Q: What does PBE0@PBE give for wurtzite Si0.5Ge0.5 (P63mc)?
A: The calculated band gap is 1.59 eV.
Measurements on Si0.5Ge0.5 (alloy, amorphous) find an optical gap of 1.45 eV (film, hydrogenated a-Si,Ge:H, about 50 at.% Ge, glow discharge, Tauc plot).